DFT results

baddeleyite-type hafnia, sulfur–vacancy complex (S_O–V_O); HSE06 hybrid DFT (remark: S_O–v_O(+8) is lower with its parts further apart; S_O–v_O(+8) has rearranged away from the named sites; S_O–v_O(+8) may not be converged; the host may rearrange around S_O–v_O(+8); a level of S_O–v_O may be missing); metastable (8+/7+) level relative to the valence band maximum: 1.32 eV; metastable (8+/7+) level's depth below the conduction band minimum: 4.37 eV
diamond cubic Si in Fd-3m, C on Si's site next to interstitial F; r2SCAN meta-GGA; metastable (1+/0) level relative to the valence band maximum: 0.69 eV; metastable acceptor ionization energy (0/1-): 0.51 eV
cubic C (carbon) in No. 227, tin–tin complex (Sn_C–Sn_C); HSE06 hybrid DFT (remark: Sn_C–Sn_C(0) may not be converged); metastable acceptor ionization energy (0/1-): 4.94 eV; metastable (0/1-) level's depth below the conduction band minimum: 0.37 eV
hexagonal lanthana in No. 164, hafnium–oxygen complex (Hf_La–O_i); HSE06 hybrid DFT (remark: the host may rearrange around Hf_La–O_i(-3)); metastable (2-/3-) level relative to the valence band maximum: 5.09 eV; metastable (2-/3-) level's depth below the conduction band minimum: 0.21 eV
quartz (silica) in No. 154, fluorine–hafnium complex (F_O–Hf_Si); HSE06 hybrid DFT; metastable (1+/0) level relative to the valence band maximum: 5.85 eV; metastable donor ionization energy (1+/0): 1.94 eV; metastable acceptor ionization energy (0/1-): 4.50 eV; metastable (0/1-) level's depth below the conduction band minimum: 3.28 eV
wurtzite beryllium oxide, boron–hydrogen complex (B_Be–H_i); r2SCAN meta-GGA; metastable (2+/1+) level relative to the valence band maximum: 4.28 eV; metastable (1+/0) level relative to the valence band maximum: 3.03 eV; metastable acceptor ionization energy (0/1-): 7.26 eV; metastable (1-/2-) level relative to the valence band maximum: 6.38 eV; metastable (2-/3-) level relative to the valence band maximum: 7.88 eV
h-boron nitride in No. 194, carbon–vacancy complex (C_N–V_B); HSE06 hybrid DFT (remark: C_N–v_B(+1) can rearrange into a lower defect; C_N–v_B(0) can rearrange into a lower defect; C_N–v_B can rearrange into a lower defect); metastable (1+/0) level relative to the valence band maximum: 2.97 eV; metastable donor ionization energy (1+/0): 2.58 eV
wurtzite gallium nitride, carbon–fluorine complex (C_Ga–F_N); r2SCAN meta-GGA; metastable (2+/1+) level relative to the valence band maximum: 2.36 eV; metastable (1+/0) level relative to the valence band maximum: 2.23 eV
quartz-type germania, hafnium–hydrogen complex (Hf_Ge–H_i); HSE06 hybrid DFT (remark: the host may rearrange around Hf_Ge–H_i(-1)); metastable acceptor ionization energy (0/1-): 3.88 eV; metastable (0/1-) level's depth below the conduction band minimum: 1.59 eV
w-aluminum nitride, germanium–oxygen complex (Ge_Al–O_N); HSE06 hybrid DFT; metastable (1-/2-) level relative to the valence band maximum: 5.22 eV; metastable (1-/2-) level's depth below the conduction band minimum: 0.37 eV
InGaZnO4 in P2/m, N on O's site next to a vacancy of Zn, an ordered alloy; r2SCAN meta-GGA (remark: the host may rearrange around N_O–v_Zn(+1); the host may rearrange around N_O–v_Zn(0); N_O–v_Zn can rearrange into a lower defect); metastable (1+/0) level relative to the valence band maximum: 1.38 eV
beta-gallium(III) oxide in No. 12, calcium–gallium complex (Ca_Ga–Ga_i); r2SCAN meta-GGA; metastable (1+/0) level relative to the valence band maximum: 2.83 eV